pristine (100) surface of TiN, reaction TiI4 → TiI3* + I* at a full inhibitor layer of aniline (bound by aniline → C6H6N* + ½ H2; 4.5 per nm²), 1.78 nm² surface unit cell
functional: rev-vdW-DF2//r²SCAN+rVV10
remark: not checked against measurements; an unconfirmed saddle
transition-state energy (relative to the separated reactants): 1.81 eV
activation barrier (from the adsorbed state): 2.26 eV
shift of the transition-state energy by the inhibitor (inhibited less uninhibited surface, each at its best site): 4.91 eV

pristine Ru(0001), reaction Ru(acac)3 → C15H20O6Ru* + H* (by C-H scission; Ru(acac)3 = tris(acetylacetonato)ruthenium) at a full inhibitor layer of butanethiol (bound by BuSH → C4H9S* + ½ H2; 5.7 per nm²), less one molecule per cell,, 1.57 nm² surface unit cell
functional: r²SCAN+rVV10
remark: not checked against measurements
transition-state energy (relative to the separated reactants): 0.86 eV
activation barrier (from the adsorbed state): 1.77 eV
shift of the transition-state energy by the inhibitor (inhibited less uninhibited surface, each at its best site): 4.49 eV

a-HfO2 with a surface OH coverage of 6.7 per nm², reaction [C6H6N]* + GaMe3 → Me* + [C6H6N]GaMe2 (GaMe3 = trimethylgallium) at a full inhibitor layer of aniline (bound by aniline + OH* → C6H6N* + H2O; 4.2 per nm²), less one molecule per cell,, 1.19 nm² surface unit cell
functional: r²SCAN+rVV10
remark: not checked against measurements; from a constrained structure, not a true saddle; one patch of a glass that a learned potential made; the products lie above the transition state
transition-state energy (relative to the separated reactants): 0.49 eV

pristine Cu(111), reaction Ru(EtCp)2 → C14H17Ru* + H* (by C-H scission; Ru(EtCp)2 = bis(ethylcyclopentadienyl)ruthenium) at a full inhibitor layer of butyl(dimethylamino)dimethylsilane (bound by SiMe2(nBu)(NMe2) → SiC8H20N* + ½ H2; 1.3 per nm²), less one molecule per cell,, 1.48 nm² surface unit cell
functional: r²SCAN+rVV10
remark: not checked against measurements; an unconfirmed saddle; the inhibitors move aside, over an unknown barrier
transition-state energy (relative to the separated reactants): 0.47 eV
activation barrier (from the adsorbed state): 1.59 eV
shift of the transition-state energy by the inhibitor (inhibited less uninhibited surface, each at its best site): 0.52 eV